crystal & symmetry & system & theory & remark & result \\
\hline
bare Cu2O(111) & - & C atom (in C11H19O2; bonded to O and 2 C; one of 2 alike) of reacted 2,2,6,6-tetramethyl-3,5-heptanedione (enol) (split into C11H19O2 (on Cu) and H (on O)), coverage 0.81 per nm² & r²SCAN+rVV10 & another termination may be more stable; the surface is metastable, as it has a lower form; includes a rearrangement of the slab; other products may be lower & C-O bond distance 1.28 angstrom; shortest C–C bond 1.40 angstrom; longest C–C bond 1.53 angstrom; vertical distance above the highest heavy atom of the adsorbate-free surface 2.2 angstrom \\
Si(OH)3-OAs(OH)2 + H2PO4⁻ reaction in water (Si–O cleavage, cluster model of arsenic-doped oxide) & - & 3 additional explicit H₂O, etchant at 1 mol L⁻¹, associative reaction path & LC-ωPBE-D3(BJ)/SMD//B3LYP-D4 & this method missed its lab check & overall free-energy barrier ΔG‡ (25 °C, largest climb from the reactants or any earlier minimum) 51.9 kJ/mol; log₁₀(k_TST/s⁻¹) per bond (25 °C, [etchant] = 1 M) 3.7 \\
reaction RuCp2* → Ru(cyclo[CCHCHCHCH])(Cp)* + H* on Ru(10-15) precovered with 8.9 NH per nm² & - & 1.69 nm² of surface per periodic cell & optB88-vdW//rev-vdW-DF2 & the same calculation in rev-vdW-DF2 missed its lab check on clean surfaces' barriers; the clean surface was searched harder than the layer; it binds differently on the clean surface & TS energy shift, covered minus clean surface, gas-referenced 2.88 eV \\
bare GaN(10-10) surface & - & ordered monolayer of the phosphonic acid C18H39O3P (R-PO(OH)2 → RPO3H* + H*, R = octadecyl, H* on a surface anion) & BEEF-vdW on rev-vdW-DF2 geometries & this kind of calculation missed its lab check; at one density or more, protons moved, so the layer isn't quite the equation's product & grafting density σ with minimum energy per molecule (σ = 2.43, 3.04 or 4.06) 2.43 molecules/nm² \\
interstitially incorporated Ru in amorphous Hf2Si2O5N2 & - & charge q = +1, average of all cells & PBEsol on r²SCAN geometries & not checked against measurements; a learned potential made the glass; a lower path may be missing; an electronic state is unsure & diffusion barrier for 10 Å of travel starting at the global-minimum site 2.35 eV \\
a-In–Ga–Zn–O with cation ratio In:Ga:Zn = 2:3:1 & - & In atom (bonded to 6 O; 3.33 Å from the defect) at interstitial H (charge -1; as H on metal; nearest metals Ga at 1.6 Å, In at 1.9 Å, Ga at 2.9 Å, In at 3.3 Å and Ga at 3.4 Å) & LAK on r²SCAN geometries & such values missed their lab check, which had only other elements; a learned potential made the glass; usually not the lowest form at this charge; includes a lasting rearrangement of the glass & quadrupole coupling constant C_Q of ¹¹⁵In 88 MHz \\
a-In–Ga–Zn–O with cation ratio In:Ga:Zn = 1:2:1 & - & Ga atom (bonded to 4 O; 3.33 Å from the defect) at an O vacancy holding one H (charge +1; as H on metal; the missing O was bonded to 1 In and 2 Ga; nearest metals Ga at 1.8 Å, Ga at 2.2 Å, In at 3.3 Å, In at 3.4 Å and Ga at 3.5 Å) & HSE06 on r²SCAN geometries & such values missed their lab check; a learned potential made the glass & C_Q (e²qQ/h) of ⁷¹Ga 20.9 MHz \\
reaction TiCpCl3(g) + 3 Al(C2H5)3(g) → TiAl(s) + AlCp(g) + AlCl3(g) + 9 C2H4(g) + 9/2 H2(g) & - & - & rev-vdW-DF2 & this method missed its lab check, putting depositions too far uphill & E_elec(products) − E_elec(reactants) 9.72 eV; Gibbs free energy change at 200 °C for gaseous reactants and products each at 1 bar 1.28 eV; Gibbs free energy change at 300 °C for gaseous reactants and products each at 1 bar -0.19 eV; Gibbs free energy change at 400 °C for gaseous reactants and products each at 1 bar -1.65 eV \\
amorphous InGaZnO4 with 6.9 OH/nm² & - & band of the bend of OH bonded to Ga (one mode per cell) at the reacting site before the step O-H* + SiH3(NiPr2) → O-SiH3* + HNiPr2, cell covering 1.2 square nanometres & r²SCAN+rVV10 & such values missed their lab check in r2SCAN+rVV10; one small patch, and a learned potential made the glass & harmonic vibrational frequency 985 cm^-1; harmonic frequency with H replaced by D 731 cm^-1 \\
amorphous Si3N4 surface terminated with 4.3 NH2 and 4.3 NH per nm² & - & etch step (*N)2(*NH)Si(NH2) + HF(g) + H2O(g) → (*N)2(*NH)SiF + H2O(g) + NH3(g) (HF replacing NH2, with H2O as the proton's relay), Si site with initial Si-N bond lengths of 1.71, 1.71, 1.81 and 1.85 Å, cleavage of the 1.71 Å bond, 1.16 nm² surface cell & r²SCAN+rVV10 & not checked against measurements; one patch of a glass that a learned potential made; one site of one small amorphous model; the surface is metastable, as it has a lower form & E_coads (both molecules before reaction, negative when bound) -1.74 eV \\
an extra Ag atom in amorphous sp²-bonded BN & - & charge +1, Fermi level at mid-gap, mean over cells' lowest sites & r²SCAN+rVV10 on r²SCAN geometries & not checked against measurements; the glass is a bond-switching model; the glass settled further in some cells & solution energy relative to bulk Ag 1.20 eV; solution energy relative to a free Ag atom -1.97 eV \\
wurtzite ZnO & P63mc & Ag on Zn's site next to a vacancy of Zn, charge +1, spin 1, about C1 symmetry, nucleus: O with 3 Zn at 1.96 to 2.00 Å and 1 Ag at 2.25 Å, 6.22 Å from the atom with the most spin & DD-PBE0 on HSE06 geometries & the ground state is unsure & isotropic hyperfine parameter a for ¹⁷O -17.4 MHz; electron–nuclear dipolar coupling constant T for ¹⁷O (A∥ = A_iso + 2T) -12.4 MHz; quadrupolar coupling constant χ of oxygen-17 -4.31 MHz; net spin within the atom's Voronoi cell 0.151 electrons \\
alpha-aluminum oxide & - & Os_Al defect, charge -2, spin 1/2, about C1 symmetry, nucleus: Al with 6 O at 1.79 to 2.15 Å, 2.59 Å from the atom with the most spin & PBEsol on HSE06 geometries & this charge is never the stable one & ²⁷Al nuclear quadrupole coupling constant (NQCC) -3.14 MHz; net spin within the atom's Voronoi cell 0.023 electrons \\
(111) face of bare rhodium & - & ordered monolayer of the alcohol C12H26O (R-OH → RO* + ½ H2, R = dodecyl), coverage 4.02 molecules nm⁻², 1 per surface cell & rev-vdW-DF2 & - & number of gauche defects in the tails 0 per cell; average number of bonds to the surface 2 per molecule; mean O_ads–Rh_surf bond length 2.12 angstrom \\
AlH(CH3)2(ads) on (Al,Sc)-terminated Al3Sc(111) with Cl preadsorbed at 8.6 nm⁻² & - & 1.16 nm² of surface per periodic cell & RPBE//rev-vdW-DF2 & the same calculation in rev-vdW-DF2 missed its lab check on clean surfaces; an adsorbed state may be short-lived; it binds differently on the clean surface & adsorption energy difference from the bare surface (positive if weaker) 0.67 eV \\
m-zirconium dioxide & - & O_i defect, total spin moment of 0 μB in the 0 charge state and 1 μB in the -1 charge state & HSE06 & a lower electronic state was found; one charge is never the lowest (negative U); from an extrapolated curve; such values missed their lab check & reorganization energy in charge state -1, from the optimized geometry of charge state 0 3.71 eV \\
monoclinic HfO2 & P21/c & Tc on Hf's site, charge +1, spin 1, about C1 symmetry, nucleus: O with 1 Tc at 2.08 Å and 3 Hf at 2.19 to 2.29 Å, 2.08 Å from the atom with the most spin & HSE06 & - & isotropic hyperfine parameter a for ¹⁷O -2.02 MHz; electron–nuclear dipolar coupling constant T for ¹⁷O (A∥ = A_iso + 2T) 3.25 MHz; quadrupolar coupling constant χ of oxygen-17 -3.93 MHz; η 0.31; net spin within the atom's Voronoi cell 0.049 electrons; atomic p spin population ρp (PAW sphere) 0.024 electrons \\
reaction Ir(cod)(Cp)* → Ir(Cp)* + cod* on Ir(211) precovered with 5.5 H per nm² & - & 1.82 nm² cell, cod: 1,5-cyclooctadiene & harmonic transition-state theory on r²SCAN+rVV10//rev-vdW-DF2 & the same calculation in rev-vdW-DF2 missed its lab check on clean surfaces' barriers; the barrier may be far too high, as the path may not begin at the reactant's lowest pose; DFT didn't follow the whole path; may be too fast, as any rise to the separated fragments isn't counted & base-10 logarithm of the reaction probability per incident gas molecule at 300 °C, if not blocked by the layer 0.0 \\
magnesium and tantalum co-doped GaN, rocksalt phase, at 16.7% and 8.33% of the cation sites, respectively & - & 0 GPa, Ga36Mg8Ta4N48 quasirandom supercell, single configuration & HSE06 on r²SCAN+rVV10 geometries & this method missed its lab check & computed Eg (counting any defect levels) 2.92 eV \\
clean AlN(10-10) & - & reaction PH3(g) → PH2* + H* (dissociative adsorption; PH2 goes to the Al atom and H to the N atom) at two bonded surface atoms (bare Al and bare N), 1.23 nm² cell & HSE06-D3(BJ)//r²SCAN+rVV10 & not checked against measurements & initial-state adsorption energy ΔE_ads (negative if energetically favourable) -1.28 eV; energy of reaction from isolated reactants to product -2.67 eV \\
a-SiO2 surface, F surface density 4.1 nm⁻² & - & etch step (*O)2SiF2 + CF3(g) → (*O)SiF2(CF3) + *O• (CF3• breaking the Si-O back bond, from the Si side; once the site has reacted with 1 HF), initial bond lengths at one Si site: Si–F 1.56 and 1.57 Å, Si–O 1.60 and 1.60 Å, cell area 1.45 nm² & r²SCAN+rVV10 & this method missed its lab check on barriers; one patch of a glass that a learned potential made; one site of one small amorphous model; semilocal DFT tends to lower or remove radicals' barriers; the surface is metastable, as it has a lower form & activation energy from the adsorbed state 2.60 eV; transition state energy with respect to the separated reactants 2.32 eV; Eb,rev 0.10 eV; Ea,overall (largest rise from any state to a later one) 2.60 eV \\
a-HfO2-coated a-In3GaZn2O8 & - & In atom (bonded to 5 O at 2.11 to 2.28 Å and 1 N at 2.36 Å; bonded to the added N; 2.7 Å into the amorphous In3GaZn2O8 from the interface) at N on O's site with added H (charge 0; 2.4 Å into the amorphous In3GaZn2O8 from the interface) in a stack & HSE06 ΔSCF & atoms' shifts narrowly missed their lab check; one small model of the interface & ΔEB(In 3d) relative to the same atom in the defect-free system 0.29 eV \\
Ag_W in a-W50Si20N30 & - & arithmetic mean over sites & r²SCAN & not checked against measurements; a learned potential made the glass; some hops end in hardly any well; only 2 sites gave a value; sites were chosen for an easy hop of the host's atom & Em into a neighbouring V_W 0.28 eV \\
H3PO4-assisted hydrolysis of the Si–O bond in the SiGe cluster model SiH2(GeH3)-OH in aqueous solution & - & 3 additional explicit H₂O, etchant at 1 mol L⁻¹, associative reaction path & B3LYP-D4/C-PCM & this method missed its lab check & ΔG(lower → upper point) at T = 25 °C using the barrier-determining pair from ωB97M-V 62.6 kJ/mol \\